DFT results

* Ru4Au5 (#139): DFT-PBEsol lowest optical phonon at the zone centre (negative if imaginary) 76.12 cm⁻¹